Simulation summary

BN [F4̄3m] | r2SCAN (remark: doubtful: it includes the strain energy of another functional's geometry) | total energy with respect to the P63/mmc structure: 70.95 meV per atom